First-principles data

Calculations on a Gd$_{Mg}$ center in ordered Mg$_{0.5}$Zn$_{0.5}$O (#26) (chemically ordered alloy) with r2SCAN with HSE06 band edges + a hydrogenic model with r2SCAN's band mass (remark: the host's gap may be too narrow; this method missed its lab check; 4f levels left out) yield a trap level E$_{t}$ − E$_{v}$ (+1/0) of 3.78 eV and a trap depth E$_{c}$ − E$_{t}$ (+1/0) of 0.08 eV.
Calculations on N$_{O}$–Ta$_{Zr}$ in monoclinic zirconia (lowest-energy configuration for each charge state) with DD-r2SCAN (remark: not checked against measurements) yield a minimum principal component of the elastic dipole tensor for q = 0 (positive = expansive) of -6.3 eV, an intermediate eigenvalue of the elastic dipole tensor in charge state 0 (positive for lattice expansion) of -3.6 eV and a P$_{1}$ in the 0 charge state (elastic dipole principal values ordered P$_{1}$ ≥ P$_{2}$ ≥ P$_{3}$, positive for dilatation of the crystal) of -2.1 eV.